crystal, symmetry, case, measured, method, result
B2 YRh, "Pm-3m, #221", -, -, DFT (r2SCAN), net magnetic moment μ 0.00 μ_B/atom
Cd3 S1 Te2, "P3m1, #156", -, -, r2SCAN+rVV10, atomic volume 31.2 Å³/atom
Hf3 N4 Zr2, "C2/m, #12", neutral point defect Va_N, -, DFT (r2SCAN), change in net spin moment caused by a single vacancy 0.00 μ_B
Gd11Ni4In9, Cmmm, (110) surface, -, DFT (r2SCAN), H adsorption energy (r2SCAN) -0.918 eV; ΔE_CO* (r2SCAN) -3.06 eV; E_ads(H) − E_ads(CO) (r²SCAN) 2.15 eV
Nb2 Ru1 Ta3, "Imma, #74", -, -, DFT (r2SCAN), net magnetic moment μ 0.00 μ_B/atom
Mo1 Nb1 Pt1 S7, "C2/m, #12", non-spin-polarized, -, r2SCAN+D4, formation energy -0.68 eV/atom
strontium hexagallate magnetoplumbite, -, -, -, DFT (r2SCAN), crystal density 6.15 g cm⁻³; E_compound − E_competing phases -3 meV atom⁻¹; cohesive energy 4.98 eV/atom
La2NiPt, Amm2, "neutral Pt vacancy, Pt-rich", -, DFT (r2SCAN), formation enthalpy 2.70 eV
titanium aluminide, "R-3m, #166", -, "TiAl (L1_0, P4/mmm): cohesive energy = 4.51 eV per atom; TiAl (P4/mmm): density = 3.9 g/cm³", DFT (r2SCAN), crystal density 3.70 g cm⁻³; cohesive energy 4.34 eV/atom; total density of states (TDOS) at EF 0.919 per eV per atom
Hf5Sn2, Cmcm, "(010) surface, sites: 1", -, "RPA, on RPBE's structures", hydrogen adsorption energy in the random phase approximation 0.05 eV
Mg3Au2Ga3, Cmcm, "(100) surface, slab: large", -, "learned potential, on a structure that it relaxed and DFT didn't", "machine-learning force field (MLFF) adsorption energy ΔE_ads of Cl at a geometry relaxed only with the MLFF -2.43 eV; MLIP adsorption energy of OH at the MLIP-relaxed geometry, without DFT relaxation -2.11 eV; MLIP adsorption energy of Cl relative to that of OH (MLIP-relaxed structure, no DFT relaxation) -0.321 eV"
LaYSe3, Pnma, -, -, DFT (r2SCAN), formation energy -2.27 eV/atom